First-principles data

## H-terminated 4H-SiC(000-1) (one H per surface C atom), etch step H(g) → H (on the site's own C), with the surface's Si-C (the named bond) parted, which frees CH4 (the first reaction of H• near the C-Si back bond of (*Si)CH3; once the site has reacted with 2 H2), 0.98 nm² surface cell
r2SCAN+rVV10 results
remark: on the hexagonally stacked one of this polytype's two terraces
zero-point correction to the activation barrier (from the adsorbed state): 0.02 eV
zero-point correction to the transition-state energy (relative to the separated reactants): 0.05 eV
zero-point correction to the adsorption energy before reaction: 0.03 eV
zero-point correction to the reaction energy (from the separated reactants to the product): 0.18 eV

## (101) face of α-cristobalite (SiO2) bearing 4.9 single silanols (≡Si–OH) per square nanometre, reaction Sn-O-H* + InMe3 → Sn-O-InMe2* + CH4 (next cycle's ligand exchange; following O-H* + SnCl4 → O-SnCl3* + HCl and then O-SnCl3* + H2O → O-SnCl2(OH)* + HCl and then O-SnCl2(OH)* + H2O → O-SnCl(OH)2* + HCl and then O-SnCl(OH)2* + H2O → O-Sn(OH)3* + HCl; the grafted Sn is bonded to one O and one OH of the surface), 1.63 nm² supercell
r2SCAN+rVV10 results
remark: other bonds change too; the starting surface has a lower form
zero-point correction to the activation barrier (from the adsorbed state): -0.09 eV
zero-point correction to the transition-state energy (relative to the separated reactants): -0.04 eV
zero-point correction to the reaction energy (from the separated reactants to the separated products): 0.04 eV

## Ni(111) at a terrace loading of 1.2 I/nm², etch step *Ni + *I → NiI(g) (the Ni is an adatom, and takes I from the terrace), 0.83 nm² surface cell
r2SCAN+rVV10 results
zero-point correction to the activation barrier: -0.01 eV

## otherwise chlorine-covered, 2×1-reconstructed (001) surface of silicon, reaction F* + H* → HF(g) (recombinative desorption) at the two atoms of one dimer (Si-F and Si-H), 2.36 nm² supercell
r2SCAN+rVV10 results
remark: the saddle may be that of another motion
zero-point correction to the activation barrier: 0.00 eV